DFT results

[LAK with a full core hole on r2SCAN geometries] amorphous multicomponent oxide with In, Ga and Zn cations in a mole ratio of 3:2:1, O atom (neighbours In at 2.16 Å (which has 6 O), In at 2.16 Å (5 O), In at 2.18 Å (5 O), In at 2.24 Å (6 O)), defect-free, quenched sample 7, 1 eV broadening, energy scale calibrated to ZnO's measured peak (remark: not checked against measurements; a learned potential made the glass): peak cross-section of the O K-edge absorption (1st of 2 peaks) = 1.08 Mb, peak cross-section of the O K-edge absorption (2nd of 2 peaks) = 1.03 Mb
[r2SCAN with half a core hole] amorphous In-Zn oxide (In:Zn = 1:2), O atom (neighbours Zn at 1.90 Å (which has 5 O), Zn at 1.99 Å (5 O), In at 2.12 Å (6 O), In at 2.27 Å (5 O)), defect-free, quenched sample 7, 1 eV broadening, energy scale calibrated to ZnO's measured peak (remark: not checked against measurements; a learned potential made the glass): peak cross-section of the O K-edge absorption (1st of 4 peaks) = 0.99 Mb, peak cross-section of the O K-edge absorption (2nd of 4 peaks) = 1.04 Mb, peak cross-section of the O K-edge absorption (3rd of 4 peaks) = 0.62 Mb, peak cross-section of the O K-edge absorption (4th of 4 peaks) = 0.52 Mb
[r2SCAN with half a core hole] amorphous multicomponent oxide with In, Ga and Zn cations in a mole ratio of 1:1:2, O atom (neighbours Ga at 1.86 Å (which has 4 O), Zn at 2.07 Å (4 O), Zn at 2.19 Å (4 O), In at 2.20 Å (5 O); 2.89 Å from the defect) at an O vacancy (charge 0; the missing O was bonded to 1 In, 1 Ga and 2 Zn; nearest metals Zn at 1.8 Å, In at 1.9 Å, Zn at 1.9 Å, Ga at 2.5 Å and Zn at 3.4 Å), 1 eV broadening, energy scale calibrated to ZnO's measured peak (remark: not checked against measurements; a learned potential made the glass): peak cross-section of the O K-edge absorption (1st of 2 peaks) = 1.33 Mb, peak cross-section of the O K-edge absorption (2nd of 2 peaks) = 1.20 Mb
[r2SCAN with half a core hole] amorphous ternary oxide containing gallium and zinc in a mole ratio of 1 to 1, O atom (of a hydroxyl; neighbours Ga at 1.98 Å (which has 5 O), Zn at 1.98 Å (4 O), Zn at 2.00 Å (4 O); H at 1.019 Å; 1.02 Å from the defect) at interstitial H (charge +1; as a hydroxyl; nearest metals Zn at 2.3 Å, Ga at 2.3 Å, Zn at 2.4 Å, Ga at 2.6 Å and Ga at 2.6 Å), 1 eV broadening, energy scale calibrated to ZnO's measured peak (remark: not checked against measurements; a learned potential made the glass): peak cross-section of the O K-edge absorption (1st of 3 peaks) = 1.30 Mb, peak cross-section of the O K-edge absorption (2nd of 3 peaks) = 1.27 Mb, peak cross-section of the O K-edge absorption (3rd of 3 peaks) = 0.57 Mb
[r2SCAN with a full core hole] amorphous InGaZnO4 with a low mass density of 5.53 g cm⁻³, O atom (neighbours Ga at 1.83 Å (which has 4 O), Ga at 1.89 Å (4 O), In at 2.20 Å (6 O)), defect-free, quenched sample 5, 1 eV broadening, energy scale calibrated to ZnO's measured peak (remark: not checked against measurements; a learned potential made the glass): peak cross-section of the O K-edge absorption (1st of 2 peaks) = 1.27 Mb, peak cross-section of the O K-edge absorption (2nd of 2 peaks) = 0.98 Mb
[r2SCAN with a full core hole] amorphous In-Ga-Zn oxide (In:Ga:Zn = 2:3:1), mean spectrum of 8 random O atoms, defect-free, quenched sample 7, 1 eV broadening, energy scale calibrated to ZnO's measured peak (remark: not checked against measurements; a learned potential made the glass): peak cross-section of the O K-edge absorption (1st of 2 peaks) = 0.99 Mb, peak cross-section of the O K-edge absorption (2nd of 2 peaks) = 0.90 Mb
[LAK with a full core hole on r2SCAN geometries] amorphous ternary oxide containing indium and gallium in a mole ratio of 1 to 2, O atom (neighbours Ga at 1.88 Å (which has 5 O), Ga at 1.90 Å (4 O), Ga at 1.92 Å (4 O)), defect-free, quenched sample 4, 1 eV broadening, energy scale calibrated to ZnO's measured peak (remark: not checked against measurements; a learned potential made the glass): peak cross-section of the O K-edge absorption (1st of 3 peaks) = 1.26 Mb, peak cross-section of the O K-edge absorption (2nd of 3 peaks) = 0.72 Mb, peak cross-section of the O K-edge absorption (3rd of 3 peaks) = 0.37 Mb
[r2SCAN with a full core hole] amorphous ternary oxide containing indium and gallium in a mole ratio of 1 to 1, O atom (neighbours Ga at 1.96 Å (which has 5 O), In at 2.11 Å (6 O), In at 2.19 Å (6 O), In at 2.27 Å (5 O); 2.09 Å from the defect) at an O vacancy (charge 0; the missing O was bonded to 2 In and 2 Ga; nearest metals Ga at 1.3 Å, In at 1.9 Å, In at 2.2 Å, Ga at 2.6 Å and Ga at 3.6 Å), 1 eV broadening, energy scale calibrated to ZnO's measured peak (remark: not checked against measurements; a learned potential made the glass): peak cross-section of the O K-edge absorption (1st of 3 peaks) = 0.89 Mb, peak cross-section of the O K-edge absorption (2nd of 3 peaks) = 0.82 Mb, peak cross-section of the O K-edge absorption (3rd of 3 peaks) = 0.70 Mb
[LAK with a full core hole on r2SCAN geometries] amorphous In-Zn oxide (In:Zn = 5:1), mean spectrum of 56 random O atoms, defect-free, 1 eV broadening, energy scale calibrated to ZnO's measured peak (remark: not checked against measurements; a learned potential made the glass): peak cross-section of the O K-edge absorption (1st of 2 peaks) = 0.94 Mb, peak cross-section of the O K-edge absorption (2nd of 2 peaks) = 0.65 Mb
[r2SCAN with half a core hole] amorphous In-Ga oxide (In:Ga = 1:5), O atom (neighbours Ga at 1.80 Å (which has 4 O), Ga at 1.85 Å (5 O), Ga at 1.93 Å (5 O)), defect-free, quenched sample 1, 1 eV broadening, energy scale calibrated to ZnO's measured peak (remark: not checked against measurements; a learned potential made the glass): peak cross-section of the O K-edge absorption (1st of 3 peaks) = 0.93 Mb, peak cross-section of the O K-edge absorption (2nd of 3 peaks) = 1.12 Mb, peak cross-section of the O K-edge absorption (3rd of 3 peaks) = 0.69 Mb
[LAK with a full core hole on r2SCAN geometries] amorphous In-Ga-Zn oxide (In:Ga:Zn = 2:1:1), O atom (neighbours Ga at 1.95 Å (which has 5 O), Zn at 2.01 Å (4 O), In at 2.14 Å (6 O), Zn at 2.17 Å (6 O)), defect-free, quenched sample 8, 1 eV broadening, energy scale calibrated to ZnO's measured peak (remark: not checked against measurements; a learned potential made the glass): peak cross-section of the O K-edge absorption (1st of 3 peaks) = 1.20 Mb, peak cross-section of the O K-edge absorption (2nd of 3 peaks) = 0.69 Mb, peak cross-section of the O K-edge absorption (3rd of 3 peaks) = 0.29 Mb
[r2SCAN with half a core hole] amorphous ternary oxide containing indium and zinc in a mole ratio of 2 to 1, O atom (neighbours Zn at 1.90 Å (which has 4 O), In at 2.18 Å (5 O), In at 2.22 Å (6 O), In at 2.40 Å (6 O)), defect-free, quenched sample 7, 1 eV broadening, energy scale calibrated to ZnO's measured peak (remark: not checked against measurements; a learned potential made the glass): peak cross-section of the O K-edge absorption (1st of 4 peaks) = 1.11 Mb, peak cross-section of the O K-edge absorption (2nd of 4 peaks) = 1.05 Mb, peak cross-section of the O K-edge absorption (3rd of 4 peaks) = 0.41 Mb, peak cross-section of the O K-edge absorption (4th of 4 peaks) = 0.44 Mb
[r2SCAN with half a core hole] amorphous ternary oxide containing gallium and zinc in a mole ratio of 2 to 1, O atom (neighbours Ga at 1.82 Å (which has 4 O), Ga at 1.83 Å (4 O), Zn at 2.01 Å (5 O)), defect-free, quenched sample 7, 1 eV broadening, energy scale calibrated to ZnO's measured peak (remark: not checked against measurements; a learned potential made the glass): peak cross-section of the O K-edge absorption (1st of 4 peaks) = 1.08 Mb, peak cross-section of the O K-edge absorption (2nd of 4 peaks) = 0.95 Mb, peak cross-section of the O K-edge absorption (3rd of 4 peaks) = 0.92 Mb, peak cross-section of the O K-edge absorption (4th of 4 peaks) = 0.51 Mb